Computed values

Within r2SCAN with HSE06 band edges, an As antisite on the Si site in AsCdPSi [I2_12_12_1, No. 24] is found to have a number of singly occupied orbitals in the +1 charge state of 0.00, a number of singly occupied orbitals in the 0 charge state of 1 and a number of singly occupied orbitals in the -1 charge state of 0.00.
A Se self-interstitial in S4SeZn5 [I-4m2, No. 119] was studied in r2SCAN with HSE06 band edges, where its number of singly occupied orbitals in the +2 charge state equals 0.00, its number of singly occupied orbitals in the +1 charge state equals 1 and its number of singly occupied orbitals in the 0 charge state equals 0.00.
Within r2SCAN with HSE06 band edges, a substitutional vanadium impurity at the Al site in wurtzite AlAs is found to have a number of singly occupied orbitals in the +1 charge state of 1, a number of singly occupied orbitals in the 0 charge state of 2 and a number of singly occupied orbitals in the -1 charge state of 3.
Within r2SCAN with HSE06 band edges, a F-site vacancy in apatite-type Ba5FO12V3 is found to have a number of singly occupied orbitals in the +1 charge state of 0.00, a number of singly occupied orbitals in the 0 charge state of 1 and a number of singly occupied orbitals in the -1 charge state of 2.